First-principles data

According to RPBE on r2SCAN geometries, V migration by the vacancy mechanism in Mo2C (Pbcn) (on Mo's site, paired with a vacancy of Mo, axes a < c < b, rich limits set by the pure elements or spontaneous vacancies, ignoring other compounds) (remark: the same calculation in r2SCAN missed its lab check; a structure wasn't relaxed in its final electronic state; diffusion in real samples may be far faster) has an Ea for diffusion, equilibrium cv, Mo-rich of 4.99 eV and an Ea for diffusion, equilibrium cv, C-rich of 4.72 eV.

According to RPBE on r2SCAN geometries, Os diffusion via vacancies in cubic aluminium (#225) (occupying the Al lattice site, associated with a missing Al atom) (remark: the same calculation in r2SCAN missed its lab check on differences between solutes) has an activation energy of diffusion with equilibrium vacancies of 2.55 eV and a Q at fixed vacancy concentration of 2.00 eV.

At the optB86b-vdW on r2SCAN geometries level, Ga diffusion via vacancies in hexagonal rhenium (#194) (occupying the Re lattice site, associated with a missing Re atom) (remark: the same calculation in r2SCAN missed its lab check on differences between solutes) shows an activation energy of diffusion with equilibrium vacancies of 4.82 eV and a Q at fixed vacancy concentration of 1.48 eV.

At the RPBE on r2SCAN geometries level, Mo diffusion via vacancies in trigonal Ni₂Al₃ (#164) (Ni sublattice, paired with V_Ni, rich limits at the elemental references or the onset of spontaneous vacancy formation, other compounds not considered) (remark: the same calculation in r2SCAN missed its lab check; an upper bound; diffusion in real samples may be far faster) shows an Ea for diffusion, equilibrium cv, Ni-rich of 3.38 eV and an Ea for diffusion, equilibrium cv, Al-rich of 1.89 eV.

At the optB86b-vdW on r2SCAN geometries level, W diffusion via vacancies in cubic Mo₃Al (#223) (Mo sublattice, paired with V_Mo, rich limits at the elemental references or the onset of spontaneous vacancy formation, other compounds not considered) (remark: the same calculation in r2SCAN missed its lab check; diffusion in real samples may be far faster) shows an Ea for diffusion, equilibrium cv, Mo-rich of 6.57 eV and an Ea for diffusion, equilibrium cv, Al-rich of 6.26 eV.

According to RPBE on r2SCAN geometries, Ta diffusion via vacancies in tetragonal iridium dioxide (#136) (Ir sublattice, paired with V_Ir, rich limits at the elemental references or the onset of spontaneous vacancy formation, other compounds not considered) (remark: the same calculation in r2SCAN missed its lab check; a lower path may be missing; diffusion in real samples may be far faster) has an Ea for diffusion, equilibrium cv, Ir-rich of 6.00 eV and an Ea for diffusion, equilibrium cv, O-rich of 4.18 eV.

According to optB86b-vdW on r2SCAN geometries, Sb diffusion via vacancies in cubic nickel monoaluminide (#221) (Sb_Ni + V_Ni start, lowest-energy pair with Sb on the Al site, rich limits from the elemental phases or spontaneous vacancy formation, competing phases ignored) (remark: the same calculation in r2SCAN missed its lab check; may not be converged with the cell's size; an upper bound; diffusion in real samples may be far faster) has an Ea for diffusion, equilibrium cv, Ni-rich of 2.79 eV and an Ea for diffusion, equilibrium cv, Al-rich of 1.72 eV.

According to RPBE on r2SCAN geometries, Rh diffusion via vacancies in hexagonal niobium mononitride (#187) (N sublattice, paired with V_N, rich limits at the elemental references or the onset of spontaneous vacancy formation, other compounds not considered) (remark: the same calculation in r2SCAN missed its lab check; an upper bound; diffusion in real samples may be far faster) has an Ea for diffusion, equilibrium cv, Nb-rich of 4.06 eV and an Ea for diffusion, equilibrium cv, N-rich of 5.97 eV.